Computed values

Within binary-encounter-Bethe (BEB) theory on G0W0 levels//ωB97X-D3(BJ), gaseous SiMe2(iPr) (name: isopropyldimethylsilicon) (remark: this method missed its lab check) is found to have a peak total electron-impact ionisation cross-section of 19.5 Å².
gaseous La(OEt)3 (name: triethoxolanthanum) was studied in binary-encounter-Bethe (BEB) theory on Hartree-Fock orbitals with an ωB97M-V threshold (remark: not checked against measurements), where its peak total electron-impact ionisation cross-section equals 26.5 Å² and its electron kinetic energy at the ionisation cross-section peak (E_peak) equals 80 eV.
Within binary-encounter-Bethe (BEB) theory on Hartree-Fock orbitals with an ωB97M-V threshold, gaseous BMe(NEtMe) (name: (ethylmethylamido)(methyl)boron) (remark: this method missed its lab check) is found to have a peak total electron-impact ionisation cross-section of 15.2 Å².
Within binary-encounter-Bethe (BEB) theory on G0W0 levels//ωB97X-D3(BJ), gaseous PtF4 (name: platinum tetrafluoride) (remark: not checked against measurements) is found to have a peak total electron-impact ionisation cross-section of 9.78 Å² and an electron kinetic energy at the ionisation cross-section peak (E_peak) of 110 eV.
gaseous SiHClBrI (name: bromochloroiodosilane) was studied in binary-encounter-Bethe (BEB) theory on Hartree-Fock orbitals with an ωB97M-V threshold (remark: this method missed its lab check), where its peak total electron-impact ionisation cross-section equals 14.8 Å².
gaseous SiH2(py) (name: dihydrido(pyridine)silicon) was studied in binary-encounter-Bethe (BEB) theory on Hartree-Fock orbitals with an ωB97M-V threshold (remark: this method missed its lab check), where its peak total electron-impact ionisation cross-section equals 16.5 Å².
Within binary-encounter-Bethe (BEB) theory on Hartree-Fock orbitals with an ωB97M-V threshold, gaseous BHBr (name: bromohydridoboron) (remark: this method missed its lab check) is found to have a peak total electron-impact ionisation cross-section of 6.41 Å².
Within binary-encounter-Bethe (BEB) theory on G0W0 levels//ωB97X-D3(BJ), gaseous Ga(allyl) (name: (allyl)gallium) (remark: this method missed its lab check) is found to have a peak total electron-impact ionisation cross-section of 12.0 Å².
gaseous Zr(NMe2)3(SMe) (name: tris(dimethylamido)(methanethiolato)zirconium) was studied in binary-encounter-Bethe (BEB) theory on Hartree-Fock orbitals with an ωB97M-V threshold (remark: not checked against measurements), where its peak total electron-impact ionisation cross-section equals 33.9 Å² and its electron kinetic energy at the ionisation cross-section peak (E_peak) equals 74 eV.
gaseous MnCp(CO)2(NH3) (name: amminedicarbonyl(cyclopentadienyl)manganese) was studied in binary-encounter-Bethe (BEB) theory on Hartree-Fock orbitals with an ωB97M-V threshold (remark: not checked against measurements), where its peak total electron-impact ionisation cross-section equals 22.7 Å² and its electron kinetic energy at the ionisation cross-section peak (E_peak) equals 86 eV.
gaseous InH2(NH2) (name: amidodihydridoindium) was studied in binary-encounter-Bethe (BEB) theory on Hartree-Fock orbitals with an ωB97M-V threshold (remark: this method missed its lab check), where its peak total electron-impact ionisation cross-section equals 7.61 Å².
Within binary-encounter-Bethe (BEB) theory on Hartree-Fock orbitals with an ωB97M-V threshold, gaseous Ni(OH)(iPr-amd) (name: (N,N'-diisopropylacetamidinato)(hydroxo)nickel) (remark: not checked against measurements) is found to have a peak total electron-impact ionisation cross-section of 27.5 Å² and an electron kinetic energy at the ionisation cross-section peak (E_peak) of 84 eV.
Within binary-encounter-Bethe (BEB) theory on G0W0 levels//ωB97X-D3(BJ), gaseous CuHCl (name: chlorohydridocopper) (remark: not checked against measurements) is found to have a peak total electron-impact ionisation cross-section of 7.22 Å² and an electron kinetic energy at the ionisation cross-section peak (E_peak) of 79 eV.
Within binary-encounter-Bethe (BEB) theory on G0W0 levels//ωB97X-D3(BJ), gaseous PdBr2 (name: palladium dibromide) (remark: not checked against measurements) is found to have a peak total electron-impact ionisation cross-section of 14.6 Å² and an electron kinetic energy at the ionisation cross-section peak (E_peak) of 70 eV.
gaseous BCl2(OH2) (name: aquadichloroboron) was studied in binary-encounter-Bethe (BEB) theory on G0W0 levels//ωB97X-D3(BJ) (remark: this method missed its lab check), where its peak total electron-impact ionisation cross-section equals 11.7 Å².
Within binary-encounter-Bethe (BEB) theory on Hartree-Fock orbitals with an ωB97M-V threshold, gaseous GeMe3(SMe) (name: (methanethiolato)trimethylgermane) (remark: this method missed its lab check) is found to have a peak total electron-impact ionisation cross-section of 18.9 Å².